Calculations on CaMgSn [#129] (T = 300 K) with DFT (r2SCAN) yield an a-axis lattice thermal conductivity of 4.8 W m-1 K-1, a κ<sub>lat</sub> (b axis) of 4.8 W m-1 K-1 and a lattice thermal conductivity κ<sub>l</sub> in the c direction of 3.6 W m-1 K-1.
With r2SCAN+rVV10, we obtain for SbSe<sub>2</sub> [#12] (T = 300 K) an a-axis lattice thermal conductivity of 0.89 W m-1 K-1, a κ<sub>lat</sub> (b axis) of 2.9 W m-1 K-1 and a lattice thermal conductivity κ<sub>l</sub> in the c direction of 1.1 W m-1 K-1.